First-principles data

bond-breaking step RuCl4* → RuCl3* + chlorine adatom on ruthenium (0001) with a preadsorbed CH3 density of 5.9 nm⁻², 1.02 nm² of surface per periodic cell
functional: rev-vdW-DF2
remark: the saddle has no imaginary mode on a rigid slab; the layer rearranges into a higher form than its reference, and a lower one may exist
length of the breaking Ru-Cl bond in the transition state: 3.15 Å
net atomic Bader charges summed over the adsorbate in the transition state: -1.04 e
ZPVE correction to the forward barrier height: -0.01 eV